With PBEsol, we obtain for Va_Ni× in C15 Ni2Yb (periodic cell with 24 atoms) an average outward displacement of the defect's nearest neighbors of 0.045 Å and a displacement d_max of the most displaced host atom of 0.068 Å.

With HSE06, we obtain for Hg_In (next to 11 Ag and 1 In) in orthorhombic Ag13In3 (space group Amm2) (substitution level 1/6) (remark: doubtful) a N(E) within ~0.4 eV of EF of 0.229 states/eV per atom.

With r2SCAN, we obtain for Ir_Rh× in cubic IrRh6Sc (space group Fm-3m) (32 atoms per supercell, pure elements as reference) a formation enthalpy of -0.03 eV.

Calculations on S_Bi in tetragonal BiFSrZn (space group P4/nmm) (substitution level 1/8) with SOGGA (remark: doubtful) yield a ΔE_sub of -0.92 eV.